Simulation summary

r2SCAN ΔSCF on r2SCAN+rVV10 geometries gives a surface Al atom (bonded to 4 O; 2.7 Å below the surface's top heavy atom) of amorphous Al2O3 with 7.2 F per nm² (remark: its lab check passed, but had no case like this; one small patch, and a learned potential made the glass; the surface is metastable, as it has a lower form) a binding energy offset of the aluminum 2p3/2 photoemission peak from the substrate's own peak of 0.35 eV, an Al 2p3/2 CLS in the initial-state approximation, relative to the substrate peak of 0.13 eV and a final-state relaxation term in BE(Al 2p3/2) − BE(substrate Al 2p3/2) of 0.22 eV.